First-principles data

Crystal	Space group	System	Functional	Energy to exchange two nearby atoms [eV]
PbSb2O6-type CaSb2O6	P-31m	Ca and Sb on each other's sites, charge: 0	r2SCAN meta-GGA	6.63
ZrIrSn	P-62c	one iridium and one tin atom with their lattice sites swapped, charge: 0	r2SCAN meta-GGA	2.25
Y3GaO6	Cmc2_1	one gallium and one yttrium atom with their lattice sites swapped, charge: 0	r2SCAN meta-GGA	2.52
columbite-type MgNb2O6	-	one magnesium and one niobium atom with their lattice sites swapped, charge: 0	r2SCAN meta-GGA	1.36
Ba2US6	P4_2/nmc	one barium and one uranium atom with their lattice sites swapped, charge: 0	r2SCAN+rVV10	2.39
NaLa(SO4)2	P-1	one lanthanum and one sodium atom with their lattice sites swapped, charge: 0	r2SCAN meta-GGA	0.68
Ba3Sb2O	Pbam	one barium and one antimony atom with their lattice sites swapped, charge: 0	r2SCAN+rVV10	4.07
Sr3Pt2In2	Pbcm	In and Pt on each other's sites, charge: 0	r2SCAN meta-GGA	0.69
InNbO4	P2/c	In and Nb on each other's sites, charge: 0	r2SCAN meta-GGA	1.29
LaRhSi2	Cmcm	one rhodium and one silicon atom with their lattice sites swapped, charge: 0	r2SCAN meta-GGA	0.30
MgHgS2	P3m1	one mercury and one magnesium atom with their lattice sites swapped, charge: 0	r2SCAN meta-GGA	-0.07
La3YO6	Ia-3	one lanthanum and one yttrium atom with their lattice sites swapped, charge: 0	r2SCAN meta-GGA	-0.10